WS2, recoiling S atom, 2H polytype, bonded to 3 W, 168-atom cell at 0 K, at r2SCAN+rVV10's lattice, kicked about 3° off [11-20], 47° from pointing at a bonded neighbour, on a line that passes 0.2 Å from the S atom 3.2 Å ahead, one trajectory after a recoil of 24.8 eV by r²SCAN molecular dynamics -> ΔE_pot at 3.71 fs (relative to the pristine crystal) 1.35 eV, ΔE_pot at 5.62 fs (relative to the pristine crystal) 3.02 eV, ΔE_pot at 8.64 fs (relative to the pristine crystal) 6.21 eV, ΔE_pot at 11.93 fs (relative to the pristine crystal) 8.89 eV, ΔE_pot at 18.27 fs (relative to the pristine crystal) 12.70 eV, ΔE_pot at 26.46 fs (relative to the pristine crystal) 9.26 eV
AlSb in F-43m, recoiling Sb atom, bonded to 4 Al, 144-atom cell at 0 K, kicked along [-0.08 -1 -0.75], 33° from pointing at a bonded neighbour, on a line that passes 0.7 Å from the Sb atom 4.3 Å ahead, one trajectory after a recoil of 24.8 eV by r²SCAN molecular dynamics -> ΔE_pot at 863.75 fs (relative to the pristine crystal) 12.67 eV, ΔE_pot at 1291.5 fs (relative to the pristine crystal) 10.02 eV, ΔE_pot at 1936.32 fs (relative to the pristine crystal) 7.18 eV
AlAs in F-43m, recoiling Al atom, bonded to 4 As, 144-atom cell at 0 K, kicked along [-1 1 0.2], 43° from pointing at a bonded neighbour, on a line that passes 0.6 Å from the Al atom 4.0 Å ahead, one trajectory after a recoil of 10.9 eV by RPBE on r²SCAN geometries (remark: not checked against measurements) -> excess potential energy ΔE_pot over the pristine lattice at the trajectory's highest-energy snapshot 8.41 eV
MoS2, S primary knock-on atom (PKA), 2H stacking, CN = 3 (Mo), 150-atom cell, 0 K, cell parameters from r2SCAN+rVV10, launched about 3° from a bond line, towards the bonded atom, 3° off the nearest bond, 47° to c, miss distance 0.1 Å from the Mo atom 2.4 Å in front, one MD trajectory, 24.8 eV PKA by r²SCAN (remark: not checked against measurements) -> excess potential energy ΔE_pot over the pristine lattice at the trajectory's highest-energy snapshot 19.93 eV
InGaZnO4, O primary knock-on atom (PKA), layered, Ga/Zn-ordered structure, axes b < a < c, bonded to 3 In and 1 Zn, 182-atom cell at 0 K, kicked along [0.04 1 0.49], 31° from pointing at a bonded neighbour, on a line that passes 1.1 Å from the O atom 2.6 Å ahead, one trajectory after a recoil of 20.6 eV by r²SCAN molecular dynamics (remark: may be off, as a trajectory didn't conserve energy well) -> ΔE_pot at 2.85 fs (relative to the pristine crystal) 1.71 eV, ΔE_pot at 4.29 fs (relative to the pristine crystal) 4.27 eV, ΔE_pot at 5.77 fs (relative to the pristine crystal) 7.94 eV, ΔE_pot at 8.19 fs (relative to the pristine crystal) 11.49 eV, ΔE_pot at 12.29 fs (relative to the pristine crystal) 8.72 eV, ΔE_pot at 19.16 fs (relative to the pristine crystal) 9.67 eV
GaP in F-43m, recoiling P atom, bonded to 4 Ga, 144-atom cell at 0 K, kicked about 3° off [-1-1-1], 3° from pointing at a bonded neighbour, on a line that passes 0.1 Å from the Ga atom 2.4 Å ahead, one trajectory after a recoil of 14.3 eV by r²SCAN (remark: not checked against measurements; the pseudopotentials are a few % off in the closest collision) -> excess potential energy ΔE_pot over the pristine lattice at the trajectory's highest-energy snapshot 11.87 eV
GaSb in F-43m, recoiling Ga atom, bonded to 4 Sb, 144-atom cell at 0 K, kicked about 3° off [-1-1-1], 68° from pointing at a bonded neighbour, on a line that passes 2.3 Å from the Sb atom 4.5 Å ahead, one trajectory after a recoil of 6.31 eV by r²SCAN molecular dynamics -> ΔE_pot at 58.81 fs (relative to the pristine crystal) 2.99 eV, ΔE_pot at 88.66 fs (relative to the pristine crystal) 4.18 eV, ΔE_pot at 132.8 fs (relative to the pristine crystal) 5.04 eV, ΔE_pot at 192.8 fs (relative to the pristine crystal) 5.14 eV, ΔE_pot at 290.3 fs (relative to the pristine crystal) 5.32 eV, ΔE_pot at 440.3 fs (relative to the pristine crystal) 4.71 eV
Sb2Te3, Te primary knock-on atom (PKA), tetradymite structure, 3 bonded Sb neighbours, 140-atom simulation cell, 0 K, lattice from r2SCAN+rVV10, PKA velocity along [0.68 -1 0.32 0.05], misaligned 28° from the nearest bond direction, straight-line closest approach 1.2 Å to the Te atom 4.1 Å downstream, single MD trajectory after a 18.8 eV recoil by r²SCAN molecular dynamics -> ΔE_pot at 80.44 fs (relative to the pristine crystal) 7.37 eV, ΔE_pot at 116.43 fs (relative to the pristine crystal) 9.98 eV, ΔE_pot at 180.17 fs (relative to the pristine crystal) 10.77 eV, ΔE_pot at 262.5 fs (relative to the pristine crystal) 11.48 eV, ΔE_pot at 397.5 fs (relative to the pristine crystal) 10.06 eV, ΔE_pot at 592.5 fs (relative to the pristine crystal) 8.60 eV
SiC in P63mc, C primary knock-on atom (PKA), 4H, one of the inequivalent sites, 4 bonds to Si, 192-atom cell, T = 0 K, recoil ~3° off [0001], 68° off the vector to a bonded neighbor, impact parameter b = 0.2 Å for Si lying 3.1 Å ahead, E_PKA = 97.2 eV, single run by PBEsol on r²SCAN geometries (remark: not checked against measurements) -> excess potential energy ΔE_pot over the pristine lattice at the trajectory's highest-energy snapshot 68.94 eV
BN, N primary knock-on atom (PKA), hexagonal BN structure, bonded to 3 B, 192-atom cell at 0 K, at r2SCAN+rVV10's lattice, kicked about 3° off [-1010], 3° from pointing at a bonded neighbour, on a line that passes 0.1 Å from the B atom 1.4 Å ahead, one trajectory after a recoil of 88.7 eV by r²SCAN (remark: not checked against measurements) -> excess potential energy ΔE_pot over the pristine lattice at the trajectory's highest-energy snapshot 59.92 eV
ordered In0.5Ga0.5As, Ga primary knock-on atom (PKA), CuAu-type ordered zincblende, As_4 first-neighbour shell, 144 atoms, T = 0 K, direction about 3° from [-1-1-1] and 68° to the closest bond, passing 2.2 Å from the In atom 3.5 Å ahead, one MD run with a 7.57 eV recoil by r²SCAN (remark: not checked against measurements) -> excess potential energy ΔE_pot over the pristine lattice at the trajectory's highest-energy snapshot 6.56 eV
AlF3, F primary knock-on atom (PKA), 176-atom α-AlF3 supercell at 0 K, 2-fold Al-coordinated recoil atom, direction ≈ [0001] + 3°, 54° to the nearest bond, b = 0.8 Å for the F atom 4.1 Å ahead, one trajectory, T_recoil = 15.7 eV by r²SCAN molecular dynamics -> ΔE_pot at 2.67 fs (relative to the pristine crystal) 0.67 eV, ΔE_pot at 4.46 fs (relative to the pristine crystal) 1.75 eV, ΔE_pot at 6.27 fs (relative to the pristine crystal) 3.09 eV, ΔE_pot at 9.11 fs (relative to the pristine crystal) 4.99 eV, ΔE_pot at 13.31 fs (relative to the pristine crystal) 6.67 eV, ΔE_pot at 21.01 fs (relative to the pristine crystal) 8.09 eV
InP in F-43m, recoiling In atom, bonded to 4 P, 144-atom cell at 0 K, kicked along [0.34 0.92 -1], 49° from pointing at a bonded neighbour, on a line that passes 1.0 Å from the In atom 4.0 Å ahead, one trajectory after a recoil of 14.3 eV by r²SCAN molecular dynamics -> ΔE_pot at 7.5 fs (relative to the pristine crystal) 0.47 eV, ΔE_pot at 9.83 fs (relative to the pristine crystal) 0.76 eV, ΔE_pot at 14.58 fs (relative to the pristine crystal) 1.39 eV, ΔE_pot at 21.98 fs (relative to the pristine crystal) 2.20 eV, ΔE_pot at 35.14 fs (relative to the pristine crystal) 3.42 eV, ΔE_pot at 49.75 fs (relative to the pristine crystal) 5.81 eV
GaN in P63mc, N primary knock-on atom (PKA), WZ, 4 bonds to Ga, 192-atom cell, 0 K, knock-on ≈3° off [10-10], 59° from head-on with a bonded atom, impact parameter b = 0.5 Å to Ga 3.7 Å ahead, E_PKA = 20.6 eV, single run by RPBE on r²SCAN geometries (remark: not checked against measurements) -> excess potential energy ΔE_pot over the pristine lattice at the trajectory's highest-energy snapshot 15.99 eV
Si2N2O, O primary knock-on atom (PKA), sinoite, lattice axes ordered c < b < a, site with 2 bonds to Si, 200-atom cell, 0 K, primary knock-on directed roughly 3° off [001], 79° from the nearest bond direction, line passing 0.2 Å from the O atom 4.8 Å ahead, single MD trajectory, recoil energy 17.2 eV by r²SCAN molecular dynamics (remark: may be off, as a trajectory didn't conserve energy well) -> ΔE_pot at 314.87 fs (relative to the pristine crystal) 11.25 eV
SiO2, O primary knock-on atom (PKA), α-quartz type, 2-fold Si coordination, 180 atoms per supercell, 0 K, a single 35.7 eV knock-on event about 3° off [10-10], at 28° to the vector to a bonded atom, aimed 0.8 Å wide of the Si atom 1.4 Å downrange by r²SCAN molecular dynamics -> ΔE_pot at 27.77 fs (relative to the pristine crystal) 21.07 eV, ΔE_pot at 41.25 fs (relative to the pristine crystal) 25.33 eV, ΔE_pot at 63.06 fs (relative to the pristine crystal) 20.89 eV, ΔE_pot at 94.01 fs (relative to the pristine crystal) 20.08 eV, ΔE_pot at 140.12 fs (relative to the pristine crystal) 18.54 eV, ΔE_pot at 208.23 fs (relative to the pristine crystal) 16.19 eV